Simulation summary

Calculations on an H that isn't a hydroxyl's at an O vacancy holding one H (charge 0; with one electron trapped on metals) in low-density amorphous InGaZnO4 (4.75 g/cm³) with HSE06 on r²SCAN geometries (remark: not checked against measurements; a learned potential made the glass; such forms are almost never the stable ones; some sites may ionize in a larger cell; some sites have a separate and much higher structure than the next lower charge's) yield an isotropic part of the hydrogen-1 hyperfine tensor averaged over 25 sites of 33 MHz, an A_iso(¹H) (min. of 25 sites) of 2.0 MHz, an isotropic ¹H HFCC (max. of 25 sites) of 172 MHz, a 1σ dispersion in the isotropic part of the ¹H hyperfine tensor over 25 sites of 46 MHz and an A_iso, ¹H (mean, 5 sites bonded to 2 In) of 59 MHz.